Calculated properties

At the HSE06 on r²SCAN geometries level, an O atom (bonded to 2 Ga and 1 Zn; 2.97 Å from the defect) at an O vacancy holding one H (charge +1; as H on metal; the missing O was bonded to 1 Ga and 3 Zn; nearest metals Ga at 1.8 Å, Zn at 2.1 Å, Zn at 2.3 Å, Zn at 2.8 Å and Zn at 2.9 Å) in melt-quenched amorphous InGaZnO4 (quench rate 270 K/ps) (remark: such values missed their lab check; a learned potential made the glass) shows a nuclear quadrupole coupling constant C_Q of ¹⁷O of 4.95 MHz.